Relaxed structures from a DFT study of interstitial H near the interface of amorphous HfO2 on amorphous SiO2

They can include metastable forms and reference structures, such as a clean host or a free molecule. Learned potentials proposed many of the starting structures, and made any amorphous part.

A periodic cell (HHf40O150Si35, charge -1), relaxed in r2SCAN:
226
Lattice="11 0 0 0 11 0 0 0 24.3671" pbc="T T T"
O 6.966 3.654 0.056
Si 7.937 2.344 0.179
Hf 8.001 7.355 0.175
Hf 3.256 10.746 0.258
O 0.711 8.681 0.532
O 1.143 3.271 0.584
O 6.983 1.224 0.929
Hf 4.275 7.582 0.946
O 9.261 2.783 1.047
Hf 10.521 4.627 1.159
O 1.559 0.226 1.305
O 6.192 8.009 1.252
O 8.653 5.751 1.39
Hf 10.755 10.307 1.374
O 8.976 8.668 1.491
Hf 7.242 10.076 1.546
O 3.919 0.877 1.882
O 3.404 9.271 1.897
O 8.999 0.134 2.003
Hf 2.162 2.092 2.087
O 0.543 5.902 2.339
O 4.107 3.349 2.527
O 3.358 6.689 2.497
Hf 5.601 1.947 2.708
O 0.157 1.498 2.927
O 7.328 2.987 2.94
O 0.173 9.085 3.023
O 5.77 10.793 2.951
Hf 9.212 1.904 3.114
Hf 7.794 4.972 3.127
O 9.748 4.13 3.18
Hf 1.592 7.607 3.3
O 1.527 3.513 3.435
O 7.523 9.2 3.389
O 5.881 5.487 3.534
Hf 3.67 10.453 3.529
Hf 9.295 8.298 3.6
Hf 3.934 5.053 3.701
O 2.524 1.031 3.95
O 8.228 6.647 4.188
Hf 0.302 4.978 4.344
O 8.141 0.626 4.381
O 2.736 8.759 4.503
O 2.147 5.969 4.641
O 10.922 7.111 4.567
O 5.369 1.71 4.659
Hf 6.612 10.166 4.903
Hf 1.08 2.033 4.984
O 9.96 2.398 5.14
O 3.772 3.859 5.333
O 4.615 10.205 5.266
O 7.471 4.412 5.373
O 6.106 8.21 5.426
O 9.284 9.077 5.449
O 0.246 0.22 5.535
O 4.478 6.277 5.586
Hf 6.575 6.266 5.694
O 1.209 3.878 5.893
O 9.996 5.205 5.883
Hf 9.21 0.266 6.075
Hf 4.129 8.348 6.151
Hf 4.487 2.227 6.386
Hf 8.897 3.617 6.504
Hf 10.114 7.213 6.485
Hf 2.666 5.152 6.634
O 2.329 1.528 6.694
O 7.315 10.61 6.747
O 8.134 6.823 7
O 8.399 1.789 7.138
O 0.506 8.578 7.121
Hf 1.031 10.562 7.215
O 4.91 0.596 7.547
O 0.737 6.147 7.466
O 2.794 9.644 7.469
O 6.043 2.892 7.554
O 3.228 6.948 7.578
O 10.016 10.605 7.822
O 3.625 3.638 7.867
O 5.111 8.786 7.869
O 5.929 5.799 8.019
O 0.015 2.971 8.146
Hf 6.832 1.005 8.252
O 8.886 4.354 8.379
H 1.769 4.491 8.36
Hf 1.929 2.446 8.582
Hf 1.673 7.777 8.616
O 1.072 0.589 8.932
Hf 7.848 6.098 8.914
Hf 4.086 10.409 9.011
Hf 10.976 4.744 9.056
O 9.829 6.678 9.121
Hf 5.234 4.028 9.245
Hf 4.933 7.415 9.308
O 3.459 1.379 9.538
O 6.133 10.472 9.595
O 8.472 1.139 9.657
O 6.96 7.667 9.748
O 3.257 8.551 9.715
O 0.497 9.073 9.79
Hf 10.229 10.873 9.822
O 3.983 5.763 9.941
O 6.061 2.254 10.052
O 6.987 4.654 10.153
O 1.196 6.316 10.171
O 1.461 3.623 10.41
Hf 8.108 2.941 10.56
O 9.136 9.294 10.682
O 9.908 3.881 10.814
Hf 10.472 7.649 10.833
O 4.059 3.692 11.043
Hf 7.129 9.374 10.968
O 10.717 1.065 11.268
O 5.183 8.363 11.292
O 3.966 10.644 11.279
Hf 4.231 1.735 11.436
Hf 2.676 5.166 11.372
O 8.904 6.646 11.707
Hf 0.276 2.792 11.926
Si 4.225 9.333 12.186
O 7.356 10.891 12.183
O 2.391 1.925 12.356
O 7.964 2.446 12.428
O 0.495 7.409 12.508
O 5.516 1.631 12.925
O 7.277 8.204 12.929
O 2.91 8.757 12.931
Si 7.074 1.22 13.043
O 3.517 5.957 13.006
O 1.036 4.425 13.09
Si 8.384 7 13.168
O 5.213 9.733 13.448
Si 1.844 1.479 13.843
O 0.342 2.022 13.825
O 7.703 5.789 13.99
O 1.941 10.901 14.002
Si 0.104 7.454 14.064
O 9.497 7.696 14.119
Si 6.211 8.665 14.122
Si 2.261 9.375 14.292
O 9.678 4.194 14.422
Si 4.356 6.056 14.373
O 5.425 7.3 14.425
O 7.509 0.931 14.584
Si 0.287 4.554 14.561
O 5.066 4.606 14.599
O 0.896 8.672 14.748
O 2.82 2.163 14.92
O 0.451 6.13 14.898
Si 8.366 4.837 15.133
O 7.126 9.368 15.257
O 3.304 9.253 15.519
O 7.233 3.83 15.734
Si 7.723 10.835 15.727
O 3.548 6.318 15.778
Si 5.617 3.881 15.947
O 0.729 3.852 15.954
O 5.014 2.4 16.231
O 9.271 10.862 16.239
Si 3.466 1.962 16.379
O 8.87 5.742 16.38
O 3.225 0.468 16.904
O 0.394 1.353 16.888
Si 3.395 9.884 16.995
O 6.884 0.215 17.053
Si 0.979 2.863 17.197
O 5.043 4.729 17.225
Si 4.299 6.18 17.217
O 2.586 2.849 17.417
O 5.551 7.182 17.446
Si 10.074 0.583 17.456
O 4.848 9.658 17.594
Si 8.962 5.732 17.985
O 2.392 9.107 17.995
O 9.209 1.719 18.25
Si 6.197 10.277 18.152
O 3.228 6.554 18.373
O 10.303 6.48 18.473
O 0.27 3.322 18.588
O 8.827 4.237 18.55
O 7.077 8.98 18.566
O 10.419 10.493 18.606
O 7.759 6.495 18.676
Si 6.518 7.465 18.709
Si 9.738 3.028 19.056
Si 2.628 7.908 19.07
O 5.934 0.162 19.464
O 1.244 7.554 19.75
Si 10.7 7.177 19.875
O 5.823 7.152 20.133
Si 9.886 10.148 20.103
O 9.882 8.539 20.219
O 3.606 8.442 20.263
O 8.399 10.714 20.385
Si 6.985 0.444 20.648
O 9.604 2.873 20.672
O 7.159 2.037 20.751
O 10.459 6.13 21.095
Si 4.654 7.579 21.158
O 10.861 10.864 21.188
Si 8.277 2.824 21.612
O 3.846 6.297 21.73
O 7.718 4.292 21.977
O 6.32 10.914 22.007
O 5.358 8.475 22.325
O 0.918 1.859 22.614
O 0.977 7.517 22.59
Si 0.37 0.313 22.652
O 5.135 4.236 22.66
Si 10.616 6.571 22.656
O 2.53 4.102 22.789
Si 3.806 5.142 22.891
O 8.465 2.019 23.023
O 1.683 10.276 22.967
Si 6.628 4.621 23.148
O 9.362 7.433 23.14
Si 6.099 9.727 23.051
Si 1.899 2.797 23.532
Si 1.54 8.666 23.543
O 6.735 6.149 23.572
O 10.756 5.338 23.699
O 7.467 9.35 23.836
O 3.127 8.595 23.88
O 10.382 10.998 23.859
O 3.021 1.783 24.123
O 3.872 5.906 24.304
O 5.203 10.291 24.286

A periodic cell (HHf40O150Si35, charge -1), relaxed in r2SCAN:
226
Lattice="11 0 0 0 11 0 0 0 24.3671" pbc="T T T"
O 7.019 3.677 0.053
Si 7.976 2.358 0.173
Hf 8.041 7.342 0.172
Hf 3.327 10.774 0.193
O 1.216 3.24 0.556
O 0.807 8.73 0.603
O 6.999 1.246 0.896
Hf 4.326 7.609 0.895
O 9.297 2.784 1.058
O 1.648 0.263 1.231
Hf 10.578 4.593 1.15
O 6.245 8.006 1.23
O 8.716 5.767 1.438
O 9.021 8.675 1.445
Hf 10.818 10.418 1.422
Hf 7.253 10.081 1.496
O 3.965 0.909 1.849
O 3.484 9.299 1.842
O 8.979 0.137 1.976
Hf 2.193 2.085 2.087
O 0.622 5.851 2.295
O 4.116 3.383 2.505
O 3.413 6.721 2.45
Hf 5.625 1.964 2.679
O 0.133 1.31 2.843
O 7.366 2.983 2.945
O 5.829 10.818 2.917
O 0.184 9.127 3.027
Hf 9.234 1.865 3.117
O 9.797 4.101 3.224
Hf 7.883 4.947 3.181
Hf 1.598 7.612 3.225
O 7.549 9.177 3.34
O 1.45 3.413 3.418
Hf 9.319 8.278 3.474
Hf 3.711 10.455 3.483
O 5.957 5.491 3.58
Hf 3.994 5.099 3.651
O 2.511 0.992 3.912
O 8.307 6.649 4.248
O 8.213 0.581 4.393
Hf 0.369 4.959 4.352
O 2.75 8.764 4.421
O 10.908 7.083 4.455
O 5.361 1.721 4.613
O 2.175 5.973 4.567
Hf 6.653 10.139 4.867
Hf 1.142 1.954 5.061
O 10.035 2.307 5.146
O 4.666 10.209 5.199
O 3.893 3.915 5.292
O 7.639 4.415 5.388
O 6.132 8.194 5.386
O 9.32 9.061 5.381
O 4.465 6.322 5.538
Hf 6.542 6.251 5.649
O 0.339 0.132 5.795
O 1.307 3.885 5.821
Hf 9.257 0.258 6.102
O 10.178 5.27 6.067
Hf 4.105 8.397 6.116
Hf 4.483 2.261 6.342
Hf 9.918 7.288 6.33
Hf 9.056 3.583 6.537
O 2.474 1.663 6.611
Hf 2.775 5.196 6.584
O 7.327 10.62 6.709
O 8.036 6.818 6.986
O 8.422 1.786 7.132
O 0.556 8.003 7.189
O 2.845 9.827 7.273
Hf 0.878 10.006 7.355
O 4.956 0.604 7.476
O 3.163 7.07 7.464
O 5.978 2.924 7.573
O 5.151 8.784 7.813
O 9.824 10.289 7.837
O 10.993 2.992 7.927
O 3.462 3.694 7.885
O 1.311 5.481 8.034
O 5.846 5.797 7.977
Hf 6.812 1.008 8.204
O 8.753 4.223 8.441
Hf 1.826 2.254 8.5
O 0.922 0.445 8.795
Hf 7.766 6.045 8.868
Hf 4.083 10.411 8.893
O 9.749 6.543 9.043
Hf 1.824 7.288 9.048
Hf 10.789 4.613 9.141
Hf 5.093 4.055 9.216
Hf 4.937 7.422 9.251
O 3.384 1.329 9.464
O 6.147 10.469 9.546
O 3.292 8.623 9.567
O 0.518 8.82 9.631
O 8.459 1.167 9.654
O 3.801 5.797 9.744
O 6.952 7.626 9.751
Hf 10.077 10.863 9.791
O 5.971 2.236 10.038
O 1.379 3.479 10.195
O 6.855 4.678 10.161
O 0.753 6.009 10.454
Hf 7.954 2.964 10.568
O 9.072 9.28 10.64
O 9.833 3.716 10.841
Hf 10.338 7.595 10.807
O 3.993 3.743 11.001
Hf 7.055 9.368 10.963
H 2.541 7.091 11.054
O 10.789 0.922 11.246
O 3.964 10.655 11.236
O 5.134 8.359 11.262
Hf 4.199 1.762 11.365
Hf 2.568 5.271 11.464
Hf 0.304 2.687 11.842
O 8.857 6.594 11.789
Si 4.188 9.352 12.16
O 7.322 10.898 12.155
O 2.374 1.903 12.322
O 7.837 2.461 12.428
O 0.34 7.719 12.487
O 5.421 1.598 12.899
O 2.882 8.801 12.938
Si 6.982 1.209 13.031
O 1.02 4.41 12.959
O 7.233 8.195 12.953
O 3.487 5.923 13.098
Si 8.341 7.003 13.241
O 5.197 9.738 13.414
Si 1.843 1.49 13.827
O 0.344 2.051 13.781
Si 0.043 7.547 14.05
O 1.883 10.918 14.031
O 7.667 5.809 14.094
Si 6.167 8.678 14.138
O 9.433 7.721 14.204
O 9.652 4.183 14.313
Si 2.237 9.396 14.307
Si 0.261 4.558 14.432
Si 4.342 6.054 14.439
O 5.378 7.324 14.476
O 7.434 0.935 14.567
O 5.092 4.625 14.664
O 0.442 6.141 14.709
O 0.895 8.673 14.817
O 2.834 2.181 14.885
Si 8.39 4.795 15.141
O 7.075 9.396 15.274
O 3.308 9.294 15.514
Si 7.689 10.863 15.724
O 7.251 3.813 15.784
O 0.72 3.897 15.844
O 3.515 6.293 15.835
Si 5.634 3.894 16.007
O 9.246 10.907 16.215
O 4.986 2.428 16.28
Si 3.429 1.994 16.371
O 9.043 5.602 16.384
O 0.345 1.424 16.841
O 3.135 0.508 16.904
Si 3.374 9.927 16.991
O 6.895 0.274 17.066
Si 0.932 2.938 17.119
O 5.092 4.769 17.285
Si 4.266 6.179 17.27
Si 10.039 0.646 17.43
O 2.536 2.915 17.367
O 5.437 7.275 17.493
O 4.836 9.776 17.576
Si 8.996 5.749 17.98
O 2.414 9.096 17.99
O 9.176 1.794 18.213
Si 6.179 10.36 18.166
O 3.172 6.509 18.421
O 7.757 6.608 18.444
O 0.211 3.428 18.495
O 10.321 6.507 18.498
O 7.025 9.05 18.599
O 10.402 10.57 18.594
O 8.768 4.321 18.686
Si 6.502 7.521 18.68
Si 9.716 3.084 19.045
Si 2.642 7.912 19.08
O 5.925 0.255 19.471
O 1.254 7.638 19.796
Si 10.716 7.223 19.889
O 5.907 7.122 20.133
Si 9.883 10.19 20.09
O 3.681 8.432 20.227
O 9.871 8.577 20.196
O 8.397 10.759 20.369
Si 6.99 0.494 20.651
O 9.649 2.863 20.66
O 7.179 2.081 20.78
O 10.498 6.163 21.102
Si 4.716 7.564 21.133
O 10.855 10.876 21.194
Si 8.331 2.845 21.615
O 3.895 6.29 21.7
O 7.783 4.317 21.982
O 6.333 10.929 22.002
O 5.405 8.471 22.302
O 0.948 1.86 22.595
O 5.182 4.237 22.647
Si 0.389 0.318 22.652
Si 10.658 6.563 22.672
O 1.015 7.506 22.655
O 2.571 4.109 22.76
Si 3.849 5.143 22.867
O 8.524 2.039 23.024
Si 6.154 9.718 23.025
O 1.697 10.274 22.95
Si 6.672 4.631 23.137
O 9.405 7.423 23.148
Si 1.965 2.782 23.489
O 6.764 6.159 23.564
Si 1.575 8.684 23.575
O 10.778 5.307 23.694
O 3.179 8.623 23.835
O 7.525 9.335 23.794
O 10.422 0.018 23.881
O 3.122 1.766 23.995
O 3.908 5.919 24.273
O 5.285 10.266 24.292

A periodic cell (HHf40O150Si35, charge -1), relaxed in r2SCAN:
226
Lattice="11 0 0 0 11 0 0 0 24.3671" pbc="T T T"
O 7.008 3.678 0.045
Hf 8.04 7.336 0.142
Si 7.961 2.359 0.162
Hf 3.302 10.779 0.193
O 1.19 3.241 0.532
O 0.742 8.759 0.526
O 6.987 1.258 0.915
Hf 4.316 7.626 0.867
O 9.283 2.785 1.037
Hf 10.581 4.613 1.139
O 1.623 0.284 1.202
O 6.238 8 1.186
O 9.029 8.702 1.388
Hf 10.799 10.426 1.364
O 8.712 5.817 1.474
Hf 7.247 10.072 1.476
O 3.968 0.901 1.838
O 3.417 9.289 1.875
O 8.976 0.14 1.962
Hf 2.204 2.096 2.049
O 0.65 5.866 2.254
O 3.456 6.725 2.443
O 4.166 3.4 2.467
Hf 5.641 1.963 2.643
O 0.138 1.361 2.85
O 5.822 10.774 2.908
O 7.363 3.019 2.965
O 0.214 9.155 2.972
Hf 9.221 1.881 3.093
O 9.821 4.111 3.199
Hf 7.91 4.98 3.248
Hf 1.662 7.665 3.218
O 7.53 9.112 3.287
O 1.489 3.44 3.366
Hf 9.35 8.291 3.401
Hf 3.739 10.459 3.506
Hf 4.04 5.102 3.636
O 5.995 5.523 3.64
O 2.517 0.989 3.884
O 8.174 0.587 4.35
Hf 0.405 4.994 4.298
O 8.395 6.679 4.318
O 10.958 7.128 4.384
O 2.214 5.98 4.546
O 2.771 8.768 4.476
O 5.312 1.66 4.56
Hf 6.68 10.084 4.839
Hf 1.114 1.964 4.981
O 10.012 2.309 5.127
O 3.908 3.88 5.247
O 4.69 10.183 5.244
O 9.274 9.108 5.289
O 7.692 4.449 5.433
O 6.163 8.169 5.479
O 4.471 6.313 5.571
O 0.292 0.153 5.7
O 1.309 3.868 5.767
Hf 6.556 6.214 5.774
O 10.207 5.316 5.983
Hf 9.212 0.315 6.071
Hf 9.872 7.323 6.205
Hf 4.161 8.384 6.205
Hf 4.441 2.176 6.282
Hf 2.8 5.169 6.536
O 2.423 1.598 6.579
Hf 9.153 3.616 6.574
O 7.294 10.657 6.674
O 8.422 1.834 7.134
O 8.1 6.857 7.053
O 0.494 8.11 7.094
Hf 0.837 10.156 7.309
O 5.971 2.886 7.427
O 2.765 9.664 7.447
O 4.871 0.6 7.581
O 3.296 6.954 7.582
O 3.475 3.682 7.808
O 9.792 10.307 7.78
O 0.034 3.109 7.917
O 1.264 5.572 7.894
O 5.931 5.791 7.946
O 5.103 8.746 7.946
Hf 6.796 0.997 8.203
O 8.847 4.313 8.438
Hf 1.883 2.295 8.477
O 0.791 0.583 8.731
Hf 1.681 7.468 8.733
Hf 7.846 6.104 8.955
Hf 4.096 10.351 9.038
Hf 5.263 3.982 9.067
Hf 10.893 4.688 9.162
O 9.849 6.575 9.169
Hf 4.861 7.317 9.394
O 3.207 1.181 9.514
O 6.191 10.463 9.544
O 8.461 1.144 9.608
O 0.458 9.001 9.596
O 3.19 8.446 9.734
O 6.89 7.6 9.821
Hf 10.084 10.852 9.782
O 6.066 2.264 9.932
H 3.93 3.25 10.072
O 6.939 4.658 10.137
O 4.027 5.611 10.106
O 1.429 3.51 10.181
O 1.094 6.281 10.353
Hf 8.038 2.939 10.541
O 9.089 9.268 10.672
O 9.9 3.764 10.82
Hf 10.466 7.661 10.861
Hf 7.07 9.367 10.975
O 4.072 10.713 11.24
O 10.623 0.965 11.293
O 5.106 8.404 11.328
Hf 4.045 1.911 11.406
Hf 2.648 5.27 11.746
O 8.922 6.639 11.738
Hf 0.359 2.693 11.773
O 3.612 3.716 12.172
Si 4.205 9.452 12.227
O 7.328 10.886 12.176
O 2.182 1.562 12.344
O 7.851 2.457 12.386
O 0.483 7.545 12.538
O 5.419 1.626 12.798
O 0.96 4.439 12.879
O 7.261 8.192 12.948
O 2.797 9.084 12.93
Si 6.964 1.229 12.993
O 3.424 6.328 13.228
Si 8.382 6.997 13.199
O 5.219 9.759 13.487
Si 1.667 1.379 13.89
O 0.349 2.343 13.876
O 7.685 5.79 14.006
Si 0.102 7.332 14.091
O 9.502 7.666 14.158
Si 6.248 8.724 14.159
O 1.261 10.851 14.152
Si 2.055 9.459 14.331
O 9.559 4.062 14.396
Si 0.205 4.272 14.425
O 7.4 1.002 14.549
Si 4.333 6.235 14.546
O 5.472 7.404 14.619
O 4.988 4.752 14.68
O 0.362 5.9 14.728
O 2.789 1.844 14.933
O 0.987 8.409 14.897
Si 8.339 4.816 15.136
O 7.209 9.447 15.235
O 3.191 9.595 15.464
Si 7.75 10.932 15.684
O 7.167 3.873 15.762
O 0.659 3.816 15.939
Si 5.557 3.937 15.965
O 3.54 6.462 15.958
O 4.971 2.439 16.149
O 9.316 10.989 16.133
Si 3.461 1.935 16.4
O 8.905 5.707 16.374
O 0.454 1.339 16.923
Si 3.453 9.96 16.998
O 6.984 0.274 17.066
O 3.325 0.545 17.194
Si 0.982 2.88 17.191
O 2.593 2.934 17.334
O 5 4.712 17.298
O 4.978 9.65 17.338
Si 10.086 0.61 17.423
Si 4.289 6.173 17.368
O 5.543 7.157 17.612
Si 9.027 5.747 17.973
O 2.54 9.081 17.994
Si 6.239 10.282 18.076
O 9.235 1.754 18.216
O 10.379 6.498 18.449
O 3.222 6.502 18.541
O 7.114 9.002 18.548
O 0.305 3.324 18.605
O 8.875 4.272 18.587
O 10.351 10.477 18.556
O 7.848 6.539 18.679
Si 6.595 7.486 18.776
Si 9.768 3.038 19.055
Si 2.679 7.928 19.125
O 5.894 0.132 19.401
O 1.252 7.701 19.778
Si 10.732 7.214 19.856
Si 9.847 10.148 20.068
O 5.963 7.208 20.238
O 9.85 8.538 20.2
O 3.688 8.462 20.293
O 8.362 10.709 20.367
Si 6.933 0.418 20.6
O 7.12 2.007 20.74
O 9.595 2.828 20.661
O 10.527 6.145 21.066
O 10.827 10.877 21.144
Si 4.714 7.572 21.187
Si 8.259 2.787 21.583
O 3.888 6.274 21.683
O 7.713 4.263 21.936
O 6.249 10.862 21.947
O 5.351 8.422 22.425
O 0.946 1.868 22.547
Si 0.372 0.33 22.597
Si 10.654 6.562 22.636
O 1.017 7.5 22.621
O 2.543 4.118 22.749
O 5.148 4.223 22.668
Si 3.825 5.143 22.862
O 1.679 10.288 22.896
O 8.454 2.002 23.006
Si 6.123 9.709 23.041
Si 6.65 4.612 23.121
O 9.394 7.421 23.104
Si 1.94 2.786 23.467
O 6.78 6.14 23.533
Si 1.545 8.705 23.525
O 10.757 5.318 23.677
O 10.406 0.054 23.832
O 3.141 8.658 23.844
O 7.517 9.353 23.778
O 3.097 1.781 24.003
O 3.884 5.941 24.257
O 5.274 10.28 24.316

A periodic cell (HHf40O150Si35, net moment 1 μB), relaxed in r2SCAN:
226
Lattice="11 0 0 0 11 0 0 0 24.3671" pbc="T T T"
O 7.046 3.708 0.077
Si 7.999 2.385 0.187
Hf 8.052 7.371 0.159
Hf 3.333 10.774 0.22
O 1.222 3.273 0.572
O 0.823 8.742 0.593
O 7.023 1.271 0.919
Hf 4.347 7.613 0.905
O 9.316 2.809 1.081
Hf 10.608 4.618 1.15
O 6.261 8.027 1.236
O 1.657 0.277 1.275
O 9.046 8.724 1.418
Hf 10.832 10.419 1.403
O 8.733 5.833 1.481
Hf 7.269 10.098 1.487
O 3.995 0.907 1.869
O 3.47 9.296 1.867
O 9.01 0.158 1.988
Hf 2.239 2.109 2.079
O 0.664 5.866 2.288
O 4.163 3.389 2.523
O 3.448 6.719 2.472
Hf 5.66 1.967 2.692
O 0.166 1.385 2.91
O 5.846 10.814 2.928
O 7.383 3.022 2.966
O 0.207 9.143 3.019
Hf 9.25 1.891 3.117
O 9.819 4.13 3.23
Hf 7.905 4.979 3.189
Hf 1.631 7.633 3.218
O 7.552 9.16 3.32
O 1.517 3.456 3.423
Hf 9.34 8.293 3.428
Hf 3.732 10.463 3.498
O 5.985 5.523 3.601
Hf 4.018 5.101 3.669
O 2.555 1.017 3.926
Hf 0.394 4.981 4.338
O 8.342 6.669 4.321
O 8.2 0.605 4.382
O 10.92 7.095 4.409
O 2.764 8.764 4.452
O 5.391 1.708 4.633
O 2.2 5.981 4.59
Hf 6.682 10.132 4.86
Hf 1.14 1.974 5.018
O 10.012 2.336 5.181
O 4.69 10.194 5.216
O 3.899 3.897 5.318
O 9.301 9.089 5.331
O 7.621 4.425 5.422
O 6.165 8.199 5.446
O 4.502 6.3 5.565
O 0.316 0.171 5.719
Hf 6.562 6.252 5.67
O 1.284 3.878 5.841
O 10.177 5.286 6.028
Hf 9.23 0.343 6.099
Hf 4.132 8.381 6.13
Hf 9.851 7.297 6.233
Hf 4.49 2.221 6.339
O 2.47 1.667 6.616
Hf 9.046 3.629 6.552
Hf 2.771 5.16 6.581
O 7.319 10.653 6.713
O 8.056 6.789 7.057
O 0.501 8 7.125
O 8.394 1.834 7.176
O 2.816 9.715 7.301
Hf 0.855 10.042 7.252
O 3.156 7.022 7.438
O 4.901 0.572 7.525
O 5.947 2.902 7.609
O 9.842 10.309 7.766
O 3.454 3.703 7.942
O 5.096 8.746 7.894
O 0.007 2.994 8.021
O 1.268 5.469 8.034
O 5.837 5.782 8.1
Hf 6.778 0.981 8.242
Hf 1.908 2.25 8.517
O 8.83 4.268 8.468
O 1.044 0.408 8.712
H 10.316 1.836 8.753
Hf 1.699 7.384 8.816
Hf 4.022 10.349 8.933
Hf 7.799 6.047 8.955
Hf 10.83 4.656 9.25
O 9.807 6.517 9.236
Hf 5.126 4.028 9.252
Hf 4.921 7.386 9.348
O 3.395 1.316 9.505
O 0.464 8.931 9.546
O 6.076 10.455 9.59
O 8.351 1.094 9.717
O 3.196 8.504 9.653
Hf 10.144 10.908 9.714
O 6.957 7.618 9.813
O 3.778 5.815 9.922
O 5.965 2.228 10.076
O 6.896 4.64 10.201
O 1.404 3.533 10.268
O 1.057 6.254 10.501
Hf 7.966 2.91 10.608
O 9.076 9.326 10.622
O 9.851 3.688 10.882
Hf 10.402 7.733 10.865
O 4.007 3.664 11.026
Hf 7.081 9.39 10.981
O 10.888 0.864 11.225
O 5.135 8.351 11.292
O 3.896 10.604 11.266
Hf 4.223 1.684 11.408
Hf 2.598 5.075 11.461
Hf 0.294 2.62 11.894
O 8.975 6.663 11.868
Si 4.19 9.323 12.205
O 7.324 10.899 12.195
O 2.39 1.907 12.342
O 7.853 2.449 12.473
O 0.357 7.939 12.548
O 5.433 1.584 12.944
O 1.052 4.366 12.962
O 3.495 5.929 13.004
O 7.268 8.228 12.972
O 2.93 8.711 13.011
Si 6.997 1.2 13.081
Si 8.401 7.068 13.3
O 5.211 9.755 13.426
Si 1.871 1.458 13.847
O 0.348 1.958 13.793
O 1.994 10.886 14.013
O 7.721 5.868 14.137
Si 0.067 7.639 14.098
Si 6.178 8.687 14.149
O 9.669 4.183 14.259
O 9.462 7.808 14.286
Si 0.266 4.591 14.415
Si 4.335 6.06 14.372
O 5.379 7.322 14.419
Si 2.312 9.371 14.373
O 7.448 0.933 14.609
O 5.077 4.628 14.6
O 0.453 6.176 14.624
O 2.825 2.2 14.896
O 0.969 8.682 14.927
Si 8.421 4.784 15.13
O 7.062 9.393 15.308
O 3.396 9.315 15.569
O 7.241 3.832 15.741
O 3.482 6.311 15.747
O 0.728 3.926 15.815
Si 7.679 10.858 15.77
Si 5.623 3.93 15.965
O 4.972 2.473 16.282
O 9.231 10.912 16.267
Si 3.418 2.029 16.387
O 9.142 5.492 16.392
O 0.322 1.469 16.846
O 3.111 0.541 16.908
Si 3.368 9.966 17.045
O 6.857 0.288 17.085
Si 0.914 2.983 17.111
O 5.087 4.846 17.214
Si 4.218 6.229 17.198
O 2.517 2.955 17.37
O 5.337 7.372 17.447
Si 10.031 0.682 17.459
O 4.78 9.852 17.737
Si 8.958 5.749 17.968
O 2.367 9.118 17.988
O 9.166 1.833 18.239
O 7.65 6.593 18.222
Si 6.177 10.394 18.222
O 3.109 6.517 18.345
O 0.177 3.503 18.466
O 10.23 6.567 18.514
Si 6.455 7.543 18.605
O 7.021 9.062 18.591
O 10.412 10.614 18.622
O 8.728 4.365 18.759
Si 9.705 3.131 19.061
Si 2.611 7.91 19.052
O 5.969 0.297 19.524
O 1.233 7.625 19.781
Si 10.69 7.248 19.897
O 5.908 7.116 20.073
Si 9.904 10.224 20.116
O 3.665 8.404 20.196
O 9.876 8.614 20.232
O 8.427 10.796 20.423
Si 7.028 0.544 20.699
O 9.689 2.897 20.679
O 7.216 2.131 20.811
O 10.487 6.181 21.108
Si 4.732 7.571 21.092
O 10.904 10.9 21.202
Si 8.376 2.886 21.638
O 3.938 6.301 21.706
O 7.831 4.357 22.016
O 6.359 10.996 22.053
O 5.425 8.515 22.239
O 0.991 1.882 22.608
O 1.036 7.519 22.647
Si 0.428 0.343 22.657
O 5.214 4.245 22.661
Si 10.671 6.586 22.669
O 2.603 4.126 22.777
Si 3.885 5.158 22.872
O 8.562 2.072 23.047
Si 6.155 9.74 23.015
O 1.733 10.296 22.971
Si 6.699 4.652 23.152
O 9.429 7.456 23.157
Si 1.985 2.812 23.512
O 6.774 6.183 23.574
Si 1.6 8.692 23.569
O 10.785 5.333 23.7
O 3.201 8.626 23.848
O 7.524 9.348 23.791
O 10.451 0.045 23.88
O 3.12 1.802 24.084
O 3.938 5.93 24.283
O 5.285 10.265 24.298
